Within DD-r²SCANH with spin-orbit coupling, NbNaKOF5 (No. 33) is found to have a computed VBM–CBM gap of 9.84 eV.
PbSiF6 (P2/c) was studied in r²SCAN+rVV10, where its volume equals 12.0 Å^3/atom.
Within PBEsol, Ba4InSnSb2O12 (R-3m) is found to have a computed VBM–CBM gap of 0.00 eV.
Cu4AgYO8 (No. 82) (temperature: 300) was studied in Boltzmann equation in r²SCAN, where its average lattice thermal conductivity at room temperature from the Boltzmann transport equation with r2SCAN equals 6.92 W/(m K), its 300 K lattice thermal conductivity (LTC) in the lowest-κ direction from r2SCAN Boltzmann transport calculations equals 5.97 W/(m K), its κL anisotropy (max/min) at room temperature from the r²SCAN phonon BTE equals 1.47, its mean fractional phonon linewidth at room temperature from r²SCAN Boltzmann transport calculations equals 1.45 % and its ratio of coherence conductivity κc to total lattice thermal conductivity κL at room temperature (BTE with the r2SCAN functional) equals 4.54 %.
Within r²SCANh, La4Si2O7Te3 (I41/amd) is found to have a volume of 18.9 Å^3/atom.
alpha-AlF3 (R-3c) was studied in an optimally tuned hybrid (PBE-based), where its computed Eg^dir − Eg (optimally tuned hybrid) equals 0.00 eV, its optimally tuned short-range exact-exchange fraction equals 48.6 % and its mean-square spread of the Wannier orbital chosen for optimal tuning equals 0.52 Å².
Within PBEsol, germanium ditelluride (GeTe2) (No. 164) is found to have an enthalpy of formation of 0.00 eV per atom.
Within DD-RSH-CAM with spin-orbit coupling, Rb2SnTe4 (C2/m) is found to have a computed Eg^dir − Eg (DD-RSH-CAM) of 0.05 eV.
Within r2SCAN, lead scandium antimonate (Pb2ScSbO6) (No. 205) is found to have a net magnetic moment μ of 0.00 Bohr magnetons per atom.
Na2N (No. 35) was studied in rev-vdW-DF2, where its volume equals 23.9 Å^3/atom.
Within r2SCAN, Ti4Ta3C4N3 (R-3m) is found to have a volume of 10.3 Å^3/atom.
Within r²SCAN+rVV10, Si3O6I (No. 166) is found to have a volume of 17.0 Å^3/atom.
a Pd3LiH4(2 0 1) slab (No. 55) was studied in PBEsol, where its surface energy equals 0.87 J/m².
Within r²SCAN+U, NiPdO3 (R3c) is found to have a crystal density of 6.91 g/cm³ and a decomposition energy ΔEd (compound minus competing phases) of 26 meV/atom.
Within r²SCAN+rVV10, Co2Ge3Te3 (R-3) is found to have a Young's modulus of 168 GPa.
Within r2SCAN, FeNaS2 (No. 33) is found to have an incompressibility of 34 GPa.
LiGa3SnP4 (P3m1) was studied in r²SCAN+rVV10, where its shear modulus equals 32 GPa and its Young's modulus equals 82 GPa.
SnRuSc2 (No. 216) was studied in r2SCAN, where its volume equals 18.3 Å^3/atom.
Hf2LuCaN4 (No. 74) was studied in r2SCAN, where its volume equals 12.6 Å^3/atom.
MnGaV2O8 (P-1) was studied in r²SCAN+U, where its incompressibility equals 131 GPa.
zinc-blende magnesium selenide (No. 216) was studied in HSE06, where its enthalpy of formation equals -1.41 eV per atom. When MgSe (NaCl type (B1), Fm-3m) is measured, the formation enthalpy is -272 kJ/mol (298 K).
Within scattering in proportion to the density of states in r²SCAN with spin-orbit coupling, TaCu3Te2Se2 (No. 216) (temperature: 900, doping: 19) is found to have a Seebeck coefficient at 900 K and an electron concentration of 10¹⁹ cm⁻³ (scattering rate proportional to the DOS) of -515 uV/K and a thermopower at 900 K for 10¹⁹ cm⁻³ hole doping with a scattering rate proportional to the density of states of 388 uV/K.
Within r2SCAN, germanium (Ge) (No. 92) is found to have an enthalpy of formation of 0.04 eV per atom.
ordered Ge0.5Si0.5O2 (No. 13) was studied in r2SCAN, where its incompressibility equals 294 GPa.